Calculated properties

β-Ga2O3 in C2/m, zirconium-vacancy pair (Zr_Ga–V_Ga), on Ga bonded to 4 O at 1.84 Å on average and Ga bonded to 4 O at 1.84 Å on average, magnetization 1 μB per cell at charge -1 and 0 μB per cell at charge -2, not the lowest-energy form at charge -1 | DD-r2SCAN (remark: it has rearranged away from the named sites; one charge is never the lowest (negative U)) | mass-weighted displacement ΔQ between charge states -1 and -2: 2.71 amu^½ Å | ΔR_max between charge states -1 and -2: 0.15 Å
TiTaN2 in I4_1/amd, tin diffusion by exchange with a vacancy, ordered compound, not a random alloy, X_N–V_N pair (X = migrating atom) | PBEsol on r2SCAN geometries (remark: not checked against measurements) | solute–vacancy binding energy (positive = attractive): 1.15 eV
Co(CO)4* → Co(CO)3* + CO* on the (100) face of CoSi, Co/Si-terminated, with 3.4 CO nm⁻² preadsorbed, supercell area of 1.17 nm² | rev-vdW-DF2 (remark: this method missed its lab check on clean surfaces' barriers; only an estimate, as no saddle converged; the clean surface's value is doubtful) | transition-state destabilisation relative to the clean surface, both energies referenced to the gas (positive = less stable): 0.18 eV
bare (110)-oriented tantalum surface, surface Ta atom (bonded to 10 Ta, and to N and 2 F of the adsorbate; 0.2 Å above the adsorbate-free surface's top heavy atom) beside reacted NF3 (split into N (on Ta) and 3 × F (on Ta)), adsorbed at an areal density of 0.81/nm² | r2SCAN+rVV10 (remark: other products may be lower) | Ta-Ta bond length (min): 2.79 Å | longest Ta–Ta bond: 3.96 Å | d(Ta–N_ads): 1.98 Å | min. Ta-F bond length (F in adsorbate): 2.14 Å | maximum Ta–F bond distance to the adsorbate: 2.17 Å
Al on the Ni site at the (111) twin boundary in MnP-type NiSi, GB solute coverage = 2.63 atoms nm⁻² | LAK + Landauer transport (remark: the same calculation in r2SCAN missed its lab check on pure metals' clean boundaries; the solute changed the boundary's structure; may not be converged) | segregation-induced change in GB specific resistance: -0.27 fΩ m² | RA product: 1.36 fΩ m² | mean electron reflectance: 45.2 % | ballistic Landauer conductance per unit area: 0.3330 ×10¹⁵ S/m²
reaction Al(C2H5)3* → Al(C2H5)2* + C2H5* on Al/Ni-terminated NiAl(110) precovered with 3.0 (EtCp) per nm², supercell area of 1.64 nm² | r2SCAN+rVV10//rev-vdW-DF2 (remark: the same calculation in rev-vdW-DF2 missed its lab check on clean surfaces' barriers) | TS energy vs. gas-phase reactant: 0.59 eV
ZnTe (F-43m) with Ga on 6.25% of the Zn sites (1.1×10²¹ cm⁻³), periodic array of neutral dopants, at the undoped r2SCAN+rVV10 lattice, no spin-orbit coupling | LAK on r2SCAN geometries (remark: not checked against measurements; its carriers are neither clearly free nor bound) | calculated center of gravity of the majority-spin in-gap impurity band relative to the valence-band maximum: 1.62 eV | calculated offset from the valence band maximum to the bottom of the majority-spin in-gap dopant band: 1.28 eV | calculated majority-spin in-gap impurity band maximum above the valence band edge: 1.70 eV | degree of filling of the spin-majority impurity band in the forbidden gap: 100 % | projection of the spin-up (majority) in-gap impurity band onto the Ga atom: 30 % | fraction of the majority-spin in-gap impurity band localized on the nearest neighbors of Ga: 50 %
am-InGaZnO4, O atom (bonded to 1 In, 1 Ga and 2 Zn; 3.21 Å from the defect) at interstitial H (charge -1; as H on metal; nearest metals In at 1.8 Å, In at 2.2 Å, Zn at 2.4 Å, Ga at 3.1 Å and Ga at 3.3 Å) | HSE06 on r2SCAN geometries (remark: such values missed their lab check; a learned potential made the glass; usually not the lowest form at this charge; includes a lasting rearrangement of the glass; the sign means little, as η is near 1) | ¹⁷O quadrupolar coupling constant C_Q: 1.17 MHz
gaseous Ga(iPr)2, name: diisopropylgallium | binary-encounter-Bethe (BEB) theory on G0W0 levels//ωB97X-D3(BJ) (remark: not checked against measurements) | Maxwellian EII rate coefficient at kT_e = 2 eV: 1.1e-15 m³/s | Maxwellian EII rate coefficient at kT_e = 3 eV: 6.3e-15 m³/s | Maxwellian EII rate coefficient at kT_e = 5 eV: 3.4e-14 m³/s | Maxwellian EII rate coefficient at kT_e = 10 eV: 1.6e-13 m³/s
GaN (11-20) surface, otherwise clean, reaction N2H4(g) + C2H5* → N2H3* + C2H6(g) (exchange with a surface group; the molecule's H atom bonds to the surface group's C atom, and the rest of the molecule stays on the surface) at a surface Ga atom, H on an adjacent N, 1.14 nm² surface cell | ωB97M-V//r2SCAN+rVV10 (remark: not checked against measurements) | activation energy with respect to the adsorbed reactant: 1.90 eV | ETS relative to separated reactants: -0.11 eV | activation energy of the reverse reaction starting from the adsorbed products: 0.78 eV
non-polar orthorhombic (Pbcn) Hf0.5Zr0.5O2 with Se on 6.25% of the anion sites, cell and ions relaxed to zero stress, single Hf16Zr16O60Se4 SQS cell | r2SCAN+rVV10 (remark: not checked against measurements) | shortest lattice parameter of the pseudocubic cell: 5.052 Å | middle pseudocubic lattice parameter: 5.275 Å | long-axis lattice parameter of the pseudocubic cell: 5.723 Å
amorphous In-Ga-Zn oxide (In:Ga:Zn = 3:1:1), Zn atom (with a share of the trapped electrons; neighbours O at 1.97, 2.00 and 2.04 Å; nearest metal In at 2.56 Å; 4.96 Å from the defect) at interstitial H (charge -1; as a hydroxyl; nearest metals Zn at 2.6 Å, In at 2.9 Å, In at 2.9 Å, Ga at 3.0 Å and In at 3.1 Å) | r²SCAN (remark: a learned potential made the glass; it may ionize in a larger cell; metals trap two of the electrons, and in HSE06 such forms are almost never as stable as charge +1) | s-electron gain inside the atomic sphere vs. the same atom with no defect: 0.06
O-atom transfer CuI(g) + N2O(g) → CuOI(g) + N2(g) | r2SCAN-D4//ωB97X-D3(BJ) (remark: the same calculation in ωB97M-V missed its lab check on transition metals' reaction enthalpies) | ΔH of reaction at 298 K: -53.6 kJ/mol
splitting of SiH(CH3)3* into SiH(CH3)2* and CH3* on the (110) face of molybdenum with preadsorbed silicon at 10.7 × 10¹⁴ cm⁻², supercell area of 1.12 nm² | optB88-vdW//rev-vdW-DF2 (remark: the same calculation in rev-vdW-DF2 missed its lab check on clean surfaces' barriers; the clean surface's value is doubtful; it binds differently on the clean surface) | transition-state destabilisation relative to the clean surface, both energies referenced to the gas (positive = less stable): 0.43 eV
regular Si-O bond near the interface of nitrided SiO2 on Si0.75Ge0.25(110) strained to Si, 0.0 Å into the amorphous SiO2 from interface 1, total charge 0, reaction: among the atoms of Si-O + H2, a step that breaks H-H and forms Si-H and O-H | RPBE + transition-state theory with a kT/h prefactor (remark: one path at one site in one model; a more direct path may be much lower; not checked against measurements) | log10 of the ZPE-corrected forward rate constant in s⁻¹ at 125 °C: -8.7 | log10 of the ZPE-corrected forward rate constant in s⁻¹ at 400 °C: 0.4 | log10 kr (s⁻¹, ZPE-corrected, T = 125 °C): 8.3 | log10 kr (s⁻¹, ZPE-corrected, T = 400 °C): 10.4
zinc-blende GaP, interstitial gallium, net magnetization 0 μB (q = +1), 1 μB (q = 0) | r²SCAN (remark: one charge is never the lowest (negative U); this method missed its lab check) | (+1/0) CTL above the VBM: 1.76 eV | (+1/0) CTL below the CBM: 0.08 eV
amorphous In-Ga oxide (In:Ga = 3:1), O vacancy (charge +2) | r²SCAN (remark: not checked against measurements; a learned potential made the glass; with the core hole its sign may differ; some sites aren't minima in HSE06; some sites include a lasting rearrangement of the glass) | 1σ of ΔEB(O 1s, initial state) over 35 sites, each averaged over O within 4 Å of the defect, referenced to those atoms without the defect: 0.14 eV
cleavage of the Si-C bond in SiF3-CH2NH2 by aqueous HF2⁻, a cluster model for as-deposited and plasma-treated low-k dielectrics, explicit solvation by 3 further H2O, 1 mol dm⁻³ etchant, by an associative mechanism | r2SCAN-D4/SMD//B3LYP-D4 (remark: this method missed its lab check; no saddle was found, so a constrained structure stands in for it) | relative Gibbs energy of TS1 (Si-F formation, 25 °C, separated reactants taken as zero): 3.6 kJ/mol
Si-I, gold-selenium pair (Au_Si–Se_Si), energetically preferred configuration in each charge state | r²SCAN | relaxation volume of the defect with charge -1, electron chemical potential at the VBM: 8.1 Å^3 | relaxation volume in charge state -1 with the Fermi level at the conduction band minimum: 10.9 Å^3 | dΔE_f/dε for (001) in-plane biaxial strain (positive in tension), q = -1, εF = 0 at the VBM: -62 meV/% | dE_f/dε for uniaxial stress ∥ [110] (ε > 0 in tension, q = -1, EF = E_VBM, min. over orientations): -33 meV/% | formation energy change per unit tensile strain under [110] uniaxial stress, highest value over orientations, q = -1, EF at the valence band maximum: -25 meV/%
ferroelectric LiTaO3 in R3c, tantalum-site erbium | HSE | lowest thermodynamically stable charge state: -2 e
amorphous oxide of In and Zn in the atomic ratio 1:1, Zn atom (neighbours O at 1.96, 2.01 and 2.02 Å; H at 1.61 Å; nearest metal Zn at 2.78 Å; 1.61 Å from the defect) at an O vacancy holding one H (charge 0; as H on metal; the missing O was bonded to 1 In and 2 Zn; nearest metals Zn at 1.8 Å, Zn at 1.9 Å, In at 2.7 Å, Zn at 3.2 Å and Zn at 3.7 Å) | LAK on r2SCAN geometries (remark: a learned potential made the glass; this form is never the stable one in HSE06) | local s spin magnetization inside the PAW sphere: 0.003 electrons | spin-up minus spin-down p occupancy of the atom's PAW sphere: 0.003 electrons | d-orbital spin population in the atom's PAW sphere: 0.002 electrons
gas-phase dissociation Hf(NMe2)3(OSiH3)⁺ → Hf(NMe2)2(OSiH3) + NMe2⁺ (rearranged) | ωB97M-V//ωB97X-D3(BJ) (remark: not checked against measurements) | D(0 K): 2.70 eV
OH-terminated MgO(111) with a bridging OH density of 13.1 nm⁻², C atom (in C5H7O2, which has no bond to the surface; bonded to O and 2 C; one of 2 alike) of reacted acetylacetone (enol) (split into C5H7O2 (with no bond to the surface) and H (on O)), adsorbed at an areal density of 1.09/nm² | PBEsol ΔSCF on r2SCAN+rVV10 geometries (remark: not checked against measurements; other products may be lower; less sure, as electrons probably drifted into a level that the hole pulls down) | ΔEB(C 1s) relative to C bonded to O and 2 C in the free Hacac molecule, C–O 1.25 Å, C–C 1.43–1.50 Å: -2.69 eV
cleavage of the Ge-O bond in GeF3-OSi(OH)3 (a model cluster for Ge silicate) by aqueous HF, 3 additional explicit H₂O, etchant at 1 mol L⁻¹, alternative pathway (associative) rather than the lowest found | ωB97M-V/C-PCM//B3LYP-D4 (remark: this method missed its lab check; rough, as a constrained structure stands in for a saddle) | ΔG‡(25 °C, largest rise from reactants or any earlier minimum): 53.9 kJ/mol
amorphous In-Ga-Zn-O (In:Ga:Zn = 2:3:1), Ga atom (bonded to 4 O; to 5 O without the defect; 2.51 Å from the defect) at an O vacancy (charge 0; the missing O was bonded to 3 In and 1 Ga; nearest metals In at 1.7 Å, In at 2.3 Å, Ga at 2.5 Å, Ga at 2.8 Å and In at 2.8 Å) | HSE06 on r2SCAN geometries (remark: such values missed their lab check; a learned potential made the glass) | ⁷¹Ga quadrupolar coupling constant C_Q: 10.8 MHz
amorphous oxide of In and Ga in the atomic ratio 2:1, O atom (bonded to 3 In and 1 Ga; 3.66 Å from the defect) at an O vacancy (charge +2; the missing O was bonded to 2 In and 1 Ga; nearest metals In at 2.2 Å, In at 2.2 Å, Ga at 2.9 Å, In at 3.1 Å and Ga at 3.2 Å) | HSE06 on r2SCAN geometries (remark: such values missed their lab check; a learned potential made the glass) | ¹⁷O quadrupolar coupling constant C_Q: -2.93 MHz
gas-phase ligand exchange Rh(C2H4)2(acac) + AlCl3 → Rh(C2H4)2Cl + Al(acac)Cl2, acac: acetylacetonate | transition-state theory with Eckart tunneling on PW6B95-D3(BJ)//ωB97X-D3(BJ) (remark: not checked against measurements; overstated, as the saddle lies below the reactants; another path may be far faster) | log₁₀ of the rate coefficient in cm³ molecule⁻¹ s⁻¹ at 100 °C in the high-pressure limit: -10.7 | log₁₀ of the rate coefficient in cm³ molecule⁻¹ s⁻¹ at 200 °C in the high-pressure limit: -11.6 | log₁₀ of the rate coefficient in cm³ molecule⁻¹ s⁻¹ at 300 °C in the high-pressure limit: -12.2 | log₁₀ of the rate coefficient in cm³ molecule⁻¹ s⁻¹ at 400 °C in the high-pressure limit: -12.7
4H-SiC in P63mc, Fe on Si's site, 4H polytype, hexagonal (h) Si site, charge +2, 2 unpaired electrons, no free-carrier scattering, 1e20 defects/cm³ | HSE06 (partly with r2SCAN force constants) + T-matrix and Boltzmann transport (remark: the same calculation in r2SCAN missed its lab check on dopants that give free carriers; the defect's scattering is probably a little low; leaves out scattering by the defect's spin or reorientation; from a small supercell, whose images affect the defect strongly) | κL (⊥ c, 300 K): 236 W/(m K) | lattice thermal conductivity along the c axis at 300 K: 210 W/(m K)
splitting of Ir(CH2CHCH2)* into Ir* and CH2CHCH2* on Si-terminated IrSi(011), indexed with b < a < c, precovered by 15.3 Si per square nanometre, supercell area of 1.57 nm² | RPBE//rev-vdW-DF2 (remark: the surface itself rearranges; the layer is metastable; the clean surface was searched harder than the layer; no saddle was found on the path; the top lies below the separated reactants or products) | ΔE_max of the proposed path (covered − clean surface, gas-phase reference): -2.95 eV
amorphous In-Ga-Zn oxide (In:Ga:Zn = 1:1:4), O atom (bonded to 1 In and 3 Zn; 3.39 Å from the defect) at an O vacancy (charge +2; the missing O was bonded to 4 Zn; nearest metals Zn at 1.9 Å, Zn at 2.0 Å, Zn at 2.2 Å, Zn at 2.5 Å and Zn at 3.4 Å) | r²SCAN (remark: such values missed their lab check; a learned potential made the glass; includes a lasting rearrangement of the glass) | ¹⁷O quadrupolar coupling constant C_Q: -1.79 MHz | quadrupole asymmetry parameter η: 0.18
gas-phase protolysis NbH3Cp2 + N2H4 → NbH3(NH2NH)Cp + CpH | PBE0-D3(BJ)//ωB97X-D3(BJ) (remark: the same calculation in ωB97M-V missed its lab check on activation energies) | enthalpy of activation at 298 K (singlet pathway, from separated reactants): 118.2 kJ/mol
Sc(Me-amd)3 adsorbed on Al/Sc-terminated Al3Sc(111) precovered with 6.9 CH3 per nm², 2.03 nm² cell, Me-amd: N,N'-dimethylacetamidinate | rev-vdW-DF2 (remark: this method missed its lab check on clean surfaces) | Ead (negative = bound): -0.87 eV